Calculated properties

formula & space group & system & method & remark & result \\
\hline
w-AlN & - & Al-site Mg next to Al-site Mg, in its lowest form at each charge & r²SCAN & one charge would lose its carrier to a band; not checked against measurements & trap level Et − Ev (+1/0) -0.13 eV; d(ET − EV)/dp, +1/0 level -3 meV/GPa; pressure coefficient of EC − ε(+1/0) 45 meV/GPa \\
Mn solute at the Σ5(001) twist GB in bcc Mo & - & substituting for Mo, 2.01 solute atoms per nm² & r2SCAN + Landauer transport & this method missed its lab check on pure metals' clean boundaries; what a magnetic solute adds depends strongly on the functional; the functionals differ on the solute's moment; may not be converged & ΔRA relative to the clean boundary 0.030 fΩ m²; Sharvin-corrected specific resistance 1.15 fΩ m²; average probability of electron reflection 58.7 %; areal Landauer conductance 0.5103 ×10¹⁵ S/m² \\
rutile MgF2 & P4_2/mnm, tetragonal & interstitial Pt atom & r²SCAN & - & dNN(Pt–F) at q = +4 1.94 Å; dNN(Pt–F) at q = +3 1.96 Å; dNN(Pt–F) at q = +2 1.97 Å; dNN(Pt–F) at q = +1 2.02 Å; dNN(Pt–F) at q = 0 2.00 Å; dNN(Pt–Mg) at q = -2 2.39 Å \\
In-Ga-Zn oxide (amorphous, 2:1:3 metal atomic ratio) & - & O atom (bonded to 1 In and 2 Ga; 3.34 Å from the defect) at interstitial H (charge +1; as a hydroxyl; nearest metals Ga at 2.4 Å, Zn at 2.6 Å, Zn at 2.7 Å, In at 2.7 Å and Ga at 3.0 Å) & r²SCAN & such values missed their lab check; a learned potential made the glass & ¹⁷O QCC (C_Q) 4.88 MHz; quadrupole asymmetry parameter η 0.05 \\
hydroxylated monoclinic HfO2(-111) surface with terminal and bridging OH densities of 2.3 and 2.3 nm⁻², respectively & - & reaction Cr(CO)6 → Cr(CO)5* + CO (neutral ligand's displacement), 1.31 nm² cell & HSE06-D3(BJ)//r2SCAN+rVV10 & not checked against measurements; a more strongly bound state lies off this path & energy of adsorption before reaction, with negative values for bound states -0.94 eV \\
Cl diffusion along the Σ11 (113)[1-10] symmetric tilt grain boundary in fcc Ir & - & - & r²SCAN & this method missed its lab check & Em of the substitutional Cl–Ir vacancy pair along [1-10] 2.40 eV; Em of the substitutional Cl–Ir vacancy pair along [33-2] 3.24 eV \\
α-cristobalite SiO2(101) with 4.9 single Si-OH groups per nm² & - & reaction O-VO(OiPr)2* + H → O-VO(OiPr)* + iPrOH (ligand's removal by a hydrogen atom; following O-H* + VO(OiPr)3 → O-VO(OiPr)2* + iPrOH; the grafted V is bonded to one O of the surface), 1.63 nm² cell & rev-vdW-DF2//r2SCAN+rVV10 & not checked against measurements & energy of adsorption before reaction, with negative values for bound states -0.06 eV; E_rxn (separated products vs. separated reactants) -0.76 eV; reaction energy excluding product desorption (separated reactants to adsorbed products) -1.80 eV; energy of desorption of the gaseous product 1.04 eV \\
c-Si & - & substitutional Au next to an interstitial Fe atom, in its lowest form at each charge & HSE06 & the spin is unsure & V_rel (q = -1, EF = VBM) 9.3 Å3; relaxation volume for q = -1, EF at the CBM 12.2 Å3; minimum dE_f/dε over defect orientations for biaxial tensile strain in the (001) plane, q = -1, EF at the VBM -79 meV/%; max. slope of formation energy vs. (001) biaxial tensile strain across orientational variants of the defect, q = -1, EF = VBM -58 meV/%; dE_f/dε for uniaxial stress ∥ [110] (ε > 0 in tension, q = -1, EF = E_VBM, min. over orientations) -47 meV/%; max ∂E_form/∂ε for [110] uniaxial stress, tension positive, maximum taken over orientations, charge state q = -1, εF = VBM -7 meV/% \\
bare TiO2(110) in the rutile structure & - & ordered monolayer of C6H6O (R-OH → RO* + H*, R = phenyl, H* on a surface anion) & r2SCAN+rVV10 on rev-vdW-DF2 geometries & this kind of calculation missed its lab check; sensitive to the slab's thickness; at one density or more, not every molecule is bonded to the surface; at one density or more, protons moved, so the layer isn't quite the equation's product & optimal packing density among 2.61, 3.49 and 5.23 (lowest energy per molecule) 2.61 molecules/nm² \\
Zn/Hf co-substituted AlN in the layered hexagonal phase, kept flat, with cation-site fractions of 16.7% and 16.7%, respectively & - & clamped to the wurtzite phase's (0001) plane at +3% biaxial strain, one quasi-random Al32Zn8Hf8N48 cell & LDA & not checked against measurements & energy relative to the wz film 119.6 meV per formula unit \\
HfZrO4 & Pc & Al on Hf's site next to Ta on Hf's site, polar orthorhombic phase, Hf and Zr in alternate (001) planes, charge -1, spin 1/2, about C1 symmetry, nucleus: O with 1 Ta at 2.11 Å, 2 Zr at 2.13 to 2.27 Å and 1 Hf at 2.27 Å, 2.11 Å from the atom with the most spin & r2SCAN on HSE06 geometries & - & ¹⁷O quadrupolar coupling constant CQ 0.91 MHz; Voronoi spin population of the atom 0.039 electrons \\
HCl on Si-terminated NiSi2(111) with 8.7 Cl atoms per nm² preadsorbed & - & 1.15 nm² cell & rev-vdW-DF2 & the surface itself rearranges & intra-adsorbate Cl–H bond length 1.29 Å \\